{"compound": "HfO2:Bi (Pca2₁, 6.25% cation-site substitution, 1.56% of O sites vacant for charge balance)", "system": "no applied stress, one quasirandom Hf30Bi2O63 supercell, single-domain homogeneous reversal by way of the T phase (P4_2/nmc)", "method": "GGA-PBEsol", "remark": "the same calculation in r2SCAN+rVV10 missed its lab check; the tetragonal structure is distorted; real films switch at far lower fields", "intrinsic coercive field from the path's steepest slope (forward) [MV/cm]": 16.3, "intrinsic coercive field from the path's steepest slope (backward) [MV/cm]": 11.7}
{"compound": "polar orthorhombic (Pca21) HfO2 with Ce on 6.25% of the cation sites", "system": "(111) film at +1% biaxial strain, one quasi-random Hf30Ce2O64 cell, uniform polarization reversal with the polar and spacer layers swapping roles", "method": "r2SCAN+rVV10", "remark": "this method missed its lab check; another path to the same state is lower; real films switch at far lower fields", "intrinsic coercive field from the path's steepest slope (forward) [MV/cm]": 14.9, "intrinsic coercive field from the path's steepest slope (backward) [MV/cm]": 15.1}
{"compound": "polar orthorhombic (Pca21) Hf0.5Zr0.5O2 with Lu on 6.25% of the cation sites and compensating vacancies on 1.56% of the O sites", "system": "stress-free, one quasi-random Hf15Zr15Lu2O63 cell, uniform polarization reversal through the tetragonal structure", "method": "r²SCAN", "remark": "the same calculation in r2SCAN+rVV10 missed its lab check; real films switch at far lower fields", "intrinsic coercive field from the path's steepest slope (forward) [MV/cm]": 11.2, "intrinsic coercive field from the path's steepest slope (backward) [MV/cm]": 9.5}
{"compound": "polar orthorhombic (Pca21) Hf0.5Zr0.5O2 with Ce on 6.25% of the cation sites", "system": "(111) film, +1% biaxial strain, Hf15Zr15Ce2O64 SQS cell, homogeneous polarization switching via the tetragonal phase", "method": "GGA-PBEsol", "remark": "the same calculation in r2SCAN+rVV10 missed its lab check; real films switch at far lower fields", "intrinsic coercive field from the path's steepest slope (forward) [MV/cm]": 11.0, "intrinsic coercive field from the path's steepest slope (backward) [MV/cm]": 10.6}
{"compound": "polar orthorhombic (Pca21) HfO2 with In on 3.12% of the cation sites and Ta on 3.12% of the cation sites", "system": "stress-free, one quasi-random Hf30InTaO64 cell, uniform polarization reversal with the polar and spacer layers swapping roles", "method": "r²SCAN", "remark": "the same calculation in r2SCAN+rVV10 missed its lab check; real films switch at far lower fields", "intrinsic coercive field from the path's steepest slope (forward) [MV/cm]": 19.0, "intrinsic coercive field from the path's steepest slope (backward) [MV/cm]": 18.6}
{"compound": "ZrO2:Ca (Pca2₁, 3.12% cation-site substitution, 1.56% of O sites vacant for charge balance)", "system": "(111) film, +2% biaxial strain, Zr31CaO63 SQS cell, homogeneous polarization switching via the tetragonal phase", "method": "GGA-PBEsol", "remark": "the same calculation in r2SCAN+rVV10 missed its lab check; real films switch at far lower fields", "intrinsic coercive field from the path's steepest slope (forward) [MV/cm]": 5.7, "intrinsic coercive field from the path's steepest slope (backward) [MV/cm]": 3.4}
{"compound": "wurtzite AlN with Zn on 8.33% of the cation sites and Ta on 4.17% of the cation sites", "system": "stress-free, one quasi-random Al42Zn4Ta2N48 cell, uniform polarization reversal through the layered hexagonal structure", "method": "GGA-PBEsol", "remark": "the same calculation in r2SCAN+rVV10 missed its lab check; real films switch at far lower fields", "intrinsic coercive field from the path's steepest slope (forward) [MV/cm]": 23.5, "intrinsic coercive field from the path's steepest slope (backward) [MV/cm]": 23.9}
{"compound": "polar orthorhombic (Pca21) ZrO2 with Ce on 6.25% of the cation sites", "system": "(111) film, +3% biaxial strain, Zr30Ce2O64 SQS cell, homogeneous polarization switching via the tetragonal phase", "method": "DFT-LDA", "remark": "the same calculation in r2SCAN+rVV10 missed its lab check; probably an upper bound; the tetragonal structure is distorted; real films switch at far lower fields", "intrinsic coercive field from the path's steepest slope (forward) [MV/cm]": 11.2, "intrinsic coercive field from the path's steepest slope (backward) [MV/cm]": 6.9}
{"compound": "polar orthorhombic (Pca21) ZrO2 with Y on 6.25% of the cation sites and Nb on 6.25% of the cation sites", "system": "(001) film at 0% biaxial strain, one quasi-random Zr28Y2Nb2O64 cell, uniform polarization reversal with oxygen crossing the cation planes, through Pbcm", "method": "GGA-PBEsol", "remark": "the same calculation in r2SCAN+rVV10 missed its lab check; real films switch at far lower fields", "intrinsic coercive field from the path's steepest slope (forward) [MV/cm]": 14.6, "intrinsic coercive field from the path's steepest slope (backward) [MV/cm]": 14.6}
{"compound": "HfO2:Sn (polar orthorhombic, Pca2_1) with Sn on 6.25% of cation sites and 1.56% of O sites vacant, the vacancies uncompensated", "system": "no applied stress, one quasirandom Hf30Sn2O63 supercell, single-domain homogeneous reversal, Pbcm-mediated, O crossing from one side of the cation planes to the other", "method": "r2SCAN+rVV10", "remark": "this method missed its lab check; real films switch at far lower fields", "intrinsic coercive field from the path's steepest slope (forward) [MV/cm]": 15.8, "intrinsic coercive field from the path's steepest slope (backward) [MV/cm]": 16.5}
{"compound": "ZrO2:Y (Pca2₁, 6.25% cation-site substitution, 1.56% of O sites vacant for charge balance)", "system": "(111) film with εxx = εyy = 0% in the film plane, one Zr30Y2O63 SQS supercell, homogeneous reversal via space group Pbcm, O atoms traversing the cation planes", "method": "GGA-PBEsol", "remark": "the same calculation in r2SCAN+rVV10 missed its lab check; real films switch at far lower fields", "intrinsic coercive field from the path's steepest slope (forward) [MV/cm]": 16.2, "intrinsic coercive field from the path's steepest slope (backward) [MV/cm]": 15.0}
{"compound": "ZrO2:Al (Pca2₁, 6.25% cation-site substitution, 1.56% of O sites vacant for charge balance)", "system": "(001) film with εxx = εyy = -3% in the film plane, one Zr30Al2O63 SQS supercell, homogeneous reversal via space group Pbcm, O atoms traversing the cation planes", "method": "DFT-LDA", "remark": "the same calculation in r2SCAN+rVV10 missed its lab check; real films switch at far lower fields", "intrinsic coercive field from the path's steepest slope (forward) [MV/cm]": 14.7, "intrinsic coercive field from the path's steepest slope (backward) [MV/cm]": 11.4}
{"compound": "wurtzite Al0.67Sc0.33N alloyed with La at 16.7% of the cation sites", "system": "uniform switching path through layered-hexagonal, (0001) film, ε_biax = -1%, one quasirandom Al24Sc16La8N48 cell", "method": "DFT-LDA", "remark": "the same calculation in r2SCAN+rVV10 missed its lab check; real films switch at far lower fields", "intrinsic coercive field from the path's steepest slope (forward) [MV/cm]": 27.9, "intrinsic coercive field from the path's steepest slope (backward) [MV/cm]": 35.3}
{"compound": "Al-doped ferroelectric orthorhombic HfO2 (Pca2_1) with 12.5% of the cations substituted, the dopants clustered on neighboring sites and charge-compensating vacancies on 3.12% of the O sites", "system": "tetragonal-phase-mediated homogeneous ferroelectric switching, Hf28Al4O62 supercell, zero external stress", "method": "r²SCAN", "remark": "the same calculation in r2SCAN+rVV10 missed its lab check; the tetragonal structure is distorted; real films switch at far lower fields", "intrinsic coercive field from the path's steepest slope (forward) [MV/cm]": 28.4, "intrinsic coercive field from the path's steepest slope (backward) [MV/cm]": 23.8}
{"compound": "HfO2:Mg (Pca2₁, 3.12% cation-site substitution, 1.56% of O sites vacant for charge balance)", "system": "σ = 0, one Hf31MgO63 SQS supercell, coherent polarization reversal with polar/spacer layer exchange", "method": "DFT-LDA", "remark": "the same calculation in r2SCAN+rVV10 missed its lab check; another path to the same state is lower; real films switch at far lower fields", "intrinsic coercive field from the path's steepest slope (forward) [MV/cm]": 22.8, "intrinsic coercive field from the path's steepest slope (backward) [MV/cm]": 19.7}
{"compound": "Zn/Ti co-substituted wurtzite AlN with cation-site fractions of 16.7% Zn and 16.7% Ti", "system": "cell relaxed to zero stress, single Al32Zn8Ti8N48 SQS, all units switched together via the layered hexagonal phase", "method": "r2SCAN+rVV10", "remark": "this method missed its lab check; real films switch at far lower fields", "intrinsic coercive field from the path's steepest slope (forward) [MV/cm]": 21.0, "intrinsic coercive field from the path's steepest slope (backward) [MV/cm]": 20.4}
{"compound": "ZrO2:Mg (Pca2₁, 3.12% cation-site substitution, 1.56% of O sites vacant for charge balance)", "system": "-1% biaxially strained (001) film, disorder represented by a single Zr31MgO63 SQS, concerted polarization flip, polar and spacer layers exchanging roles", "method": "GGA-PBEsol", "remark": "the same calculation in r2SCAN+rVV10 missed its lab check; real films switch at far lower fields", "intrinsic coercive field from the path's steepest slope (forward) [MV/cm]": 8.5, "intrinsic coercive field from the path's steepest slope (backward) [MV/cm]": 6.5}
{"compound": "wurtzite GaN alloyed with Gd at 33.3% of the cation sites", "system": "cell relaxed to zero stress, single Ga32Gd16N48 SQS, all units switched together via the layered hexagonal phase", "method": "r²SCAN", "remark": "the same calculation in r2SCAN+rVV10 missed its lab check; real films switch at far lower fields", "intrinsic coercive field from the path's steepest slope (forward) [MV/cm]": 24.2, "intrinsic coercive field from the path's steepest slope (backward) [MV/cm]": 25.9}
{"compound": "polar orthorhombic (Pca21) ZrO2 with Sc on 6.25% of the cation sites and compensating vacancies on 1.56% of the O sites", "system": "(111) film at -1% biaxial strain, one quasi-random Zr30Sc2O63 cell, uniform polarization reversal through the tetragonal structure", "method": "r2SCAN+rVV10", "remark": "this method missed its lab check; probably an upper bound; real films switch at far lower fields", "intrinsic coercive field from the path's steepest slope (forward) [MV/cm]": 8.5, "intrinsic coercive field from the path's steepest slope (backward) [MV/cm]": 7.3}
{"compound": "HfO2:Ba (Pca2₁, 3.12% cation-site substitution, 1.56% of O sites vacant for charge balance)", "system": "(001) film, +2% biaxial strain, Hf31BaO63 SQS cell, homogeneous polarization switching via the tetragonal phase", "method": "r²SCAN", "remark": "the same calculation in r2SCAN+rVV10 missed its lab check; the tetragonal structure is no minimum here, so the path may pass by others; real films switch at far lower fields", "intrinsic coercive field from the path's steepest slope (forward) [MV/cm]": 15.0, "intrinsic coercive field from the path's steepest slope (backward) [MV/cm]": 31.1}
{"compound": "HfO2 (polar orthorhombic, No. 29) doped with Sc and Nb on 3.12% and 3.12% of the cation sites respectively", "system": "no applied stress, one quasirandom Hf30ScNbO64 supercell, single-domain homogeneous reversal, Pbcm-mediated, O crossing from one side of the cation planes to the other", "method": "GGA-PBEsol", "remark": "the same calculation in r2SCAN+rVV10 missed its lab check; real films switch at far lower fields", "intrinsic coercive field from the path's steepest slope (forward) [MV/cm]": 17.7, "intrinsic coercive field from the path's steepest slope (backward) [MV/cm]": 17.7}
{"compound": "polar orthorhombic (Pca2_1) ZrO2, Sc on 6.25% of cation sites, compensating O vacancies on 1.56% of O sites, uncompensated O vacancies on 1.56% of O sites", "system": "σ = 0, one Zr30Sc2O62 SQS supercell, coherent polarization reversal with polar/spacer layer exchange", "method": "r²SCAN", "remark": "the same calculation in r2SCAN+rVV10 missed its lab check; real films switch at far lower fields", "intrinsic coercive field from the path's steepest slope (forward) [MV/cm]": 8.3, "intrinsic coercive field from the path's steepest slope (backward) [MV/cm]": 6.4}
{"compound": "polar orthorhombic (Pca21) ZrO2 with La on 6.25% of the cation sites and compensating vacancies on 1.56% of the O sites, with the dopants filling adjacent cation planes in turn, normal to the polar phase's c axis", "system": "stress-free, Zr30La2O63 cell, uniform polarization reversal with oxygen crossing the cation planes, through Pbcm", "method": "GGA-PBEsol", "remark": "the same calculation in r2SCAN+rVV10 missed its lab check; real films switch at far lower fields", "intrinsic coercive field from the path's steepest slope (forward) [MV/cm]": 13.4, "intrinsic coercive field from the path's steepest slope (backward) [MV/cm]": 14.1}
{"compound": "polar orthorhombic (Pca21) Hf0.5Zr0.5O2 with Sc on 12.5% of the cation sites and Nb on 12.5% of the cation sites", "system": "stress-free, one quasi-random Hf12Zr12Sc4Nb4O64 cell, uniform polarization reversal with oxygen crossing the cation planes, through Pbcm", "method": "DFT-LDA", "remark": "the same calculation in r2SCAN+rVV10 missed its lab check; real films switch at far lower fields", "intrinsic coercive field from the path's steepest slope (forward) [MV/cm]": 16.7, "intrinsic coercive field from the path's steepest slope (backward) [MV/cm]": 16.2}
{"compound": "HfO2 (polar orthorhombic, No. 29) doped with Gd and Ta on 12.5% and 12.5% of the cation sites respectively", "system": "no applied stress, one quasirandom Hf24Gd4Ta4O64 supercell, single-domain homogeneous reversal by way of the T phase (P4_2/nmc)", "method": "r2SCAN+rVV10", "remark": "this method missed its lab check; real films switch at far lower fields", "intrinsic coercive field from the path's steepest slope (forward) [MV/cm]": 11.7, "intrinsic coercive field from the path's steepest slope (backward) [MV/cm]": 13.7}
{"compound": "wurtzite GaN alloyed with Sc at 50% of the cation sites", "system": "uniform switching path through layered-hexagonal, (0001) film, ε_biax = -3%, one quasirandom Ga24Sc24N48 cell", "method": "r2SCAN+rVV10", "remark": "this method missed its lab check; real films switch at far lower fields", "intrinsic coercive field from the path's steepest slope (forward) [MV/cm]": 26.9, "intrinsic coercive field from the path's steepest slope (backward) [MV/cm]": 26.4}
{"compound": "HfO2:Cd (Pca2₁, 6.25% cation-site substitution, 3.12% of O sites vacant for charge balance)", "system": "no applied stress, one quasirandom Hf30Cd2O62 supercell, single-domain homogeneous reversal by way of the T phase (P4_2/nmc)", "method": "GGA-PBEsol", "remark": "the same calculation in r2SCAN+rVV10 missed its lab check; the tetragonal structure is distorted; real films switch at far lower fields", "intrinsic coercive field from the path's steepest slope (forward) [MV/cm]": 16.3, "intrinsic coercive field from the path's steepest slope (backward) [MV/cm]": 11.7}
{"compound": "ZrO2:In (Pca2₁, 6.25% cation-site substitution, 1.56% of O sites vacant for charge balance)", "system": "no applied stress, one quasirandom Zr30In2O63 supercell, single-domain homogeneous reversal by way of the T phase (P4_2/nmc)", "method": "r2SCAN+rVV10", "remark": "this method missed its lab check; real films switch at far lower fields", "intrinsic coercive field from the path's steepest slope (forward) [MV/cm]": 8.1, "intrinsic coercive field from the path's steepest slope (backward) [MV/cm]": 8.8}
{"compound": "charge-compensated Al/Ce co-doped polar orthorhombic HfO2 (Pca2_1) with Al on 6.25% and Ce on 3.12% of cation sites and vacancies on 1.56% of O sites", "system": "no applied stress, one quasirandom Hf29Al2CeO63 supercell, single-domain homogeneous reversal, Pbcm-mediated, O crossing from one side of the cation planes to the other", "method": "r²SCAN", "remark": "the same calculation in r2SCAN+rVV10 missed its lab check; includes an atom's hop to another site; real films switch at far lower fields", "intrinsic coercive field from the path's steepest slope (forward) [MV/cm]": 17.6, "intrinsic coercive field from the path's steepest slope (backward) [MV/cm]": 18.6}
{"compound": "polar orthorhombic (Pca21) Hf0.5Zr0.5O2 with Sc on 6.25% of the cation sites and compensating vacancies on 1.56% of the O sites", "system": "(111) film at -1% biaxial strain, one quasi-random Hf15Zr15Sc2O63 cell, uniform polarization reversal with oxygen crossing the cation planes, through Pbcm", "method": "r2SCAN+rVV10", "remark": "this method missed its lab check; real films switch at far lower fields", "intrinsic coercive field from the path's steepest slope (forward) [MV/cm]": 16.8, "intrinsic coercive field from the path's steepest slope (backward) [MV/cm]": 15.9}
{"compound": "HfO2:Dy (Pca2₁, 6.25% cation-site substitution, 1.56% of O sites vacant for charge balance)", "system": "σ = 0, one Hf30Dy2O63 SQS supercell, coherent polarization reversal with polar/spacer layer exchange", "method": "r²SCAN", "remark": "the same calculation in r2SCAN+rVV10 missed its lab check; another path to the same state is lower; real films switch at far lower fields", "intrinsic coercive field from the path's steepest slope (forward) [MV/cm]": 13.7, "intrinsic coercive field from the path's steepest slope (backward) [MV/cm]": 11.5}
{"compound": "ZrO2:Ni (Pca2₁, 6.25% cation-site substitution, 3.12% of O sites vacant for charge balance)", "system": "no applied stress, one quasirandom Zr30Ni2O62 supercell, single-domain homogeneous reversal by way of the T phase (P4_2/nmc)", "method": "r2SCAN+rVV10", "remark": "this method missed its lab check; real films switch at far lower fields", "intrinsic coercive field from the path's steepest slope (forward) [MV/cm]": 6.6, "intrinsic coercive field from the path's steepest slope (backward) [MV/cm]": 6.2}